Simulation summary

r²SCAN gives phenakite-type Be$_{2}$GeO$_{4}$ a net magnetic moment μ of 0.00 μB/atom.

r2SCAN+U gives Li$_{2}$MnCr$_{2}$F$_{10}$ (space group P4$_{2}$nm, tetragonal) a net magnetic moment μ of 0.00 μB/atom.

r²SCAN predicts that CsHgInF$_{6}$ (space group Pmmm, orthorhombic) has a net magnetic moment μ of 0.00 μB/atom.

r²SCAN gives KAuTe (space group P$\bar{6}$m2, hexagonal) a net magnetic moment μ of 0.00 μB/atom.